CsBe2BO3F2 in R32, No. 155, point defect Cl_{O}, 1 out of 12 / r²SCAN+D3(BJ) / total spin magnetic moment of the cell 1 μ_B / maximum local spin moment 0.141 μ_B
Hf3Zr2S3Se7 in P3m1, neutral Zr vacancy (site 1 of 2), 45-atom cell / rVV10 (remark: doubtful: the moment doesn't fit the electron count, so bands are partly filled on this k-mesh) / total spin magnetic moment of the cell 1.702 μ_B / maximum local spin moment 0.183 μ_B
ScAlN2 in R-3m, neutral Sc vacancy, 28-atom cell / PBEsol (remark: doubtful: the moment doesn't fit the electron count, so bands are partly filled on this k-mesh) / total spin magnetic moment of the cell 0.640 μ_B / maximum local spin moment 0.062 μ_B
GeSi7C8 in P3m1, Ga substituting for Si (site 6 of 7), 4.76% Ga / HSE06 (remark: doubtful) / total spin magnetic moment of the cell 0.000 μ_B / maximum local spin moment 0.000 μ_B
Ag2SiTeO6 in R3, No. 146, point defect Bi_{Si}, 1 out of 4 / LDA (remark: doubtful) / total spin magnetic moment of the cell 0.919 μ_B
gamma-LiV2O5, point defect W_{V} (8-fold site), 1 out of 8 / r2SCAN / total spin magnetic moment of the cell 4.999 μ_B / maximum local spin moment 1.639 μ_B
SnSiC2 in P3m1, neutral Sn vacancy (site 2 of 3), 36-atom cell / PBE (remark: doubtful: the moment doesn't fit the electron count, so bands are partly filled on this k-mesh) / total spin magnetic moment of the cell 2.247 μ_B / maximum local spin moment 0.209 μ_B
indium(I) tetrafluoroborate (InBF4) in Pnma, No. 62, neutral point defect Vac_{F} (site 2 of 3), 24 atoms/cell / WC / total spin magnetic moment of the cell 1 μ_B / maximum local spin moment 0.478 μ_B
cubic perovskite barium ruthenium trioxide in Pm-3m, No. 221, point defect Pb_{Ba}, 1 out of 7 / HSE06 / total spin magnetic moment of the cell 14 μ_B / maximum local spin moment 1.126 μ_B
ordered SnS1.75Se0.25 in R3m, No. 160, neutral point defect Vac_{Sn} (next to 6 S), 24 atoms/cell / RPBE (remark: doubtful: the moment doesn't fit the electron count, so bands are partly filled on this k-mesh) / total spin magnetic moment of the cell 3.366 μ_B / maximum local spin moment 0.536 μ_B
ordered Na0.75Li0.25I in P-43m, No. 215, neutral point defect Cu_{i}, 32 atoms/cell / PBE+U / total spin magnetic moment of the cell 0.961 μ_B / maximum local spin moment 0.207 μ_B
Sc2InGaO6 in Cm, No. 8, point defect F_{O} (next to 1 Ga), 1 out of 18 / PBEsol / total spin magnetic moment of the cell 0.937 μ_B / maximum local spin moment 0.342 μ_B